Crystal	Symmetry	Theory	G-modulus [GPa]	Modulus of elasticity in tension [GPa]
orthorhombic IrOs2O6	No. 58	r2SCAN	109	290
orthorhombic Mg3WN4	No. 31	r²SCAN+rVV10	61	158
RaSmCdPSe2	Pnma	r²SCAN+rVV10	23	59
rhombohedral Cu3Mg16O19	No. 148	r²SCAN+U	107	265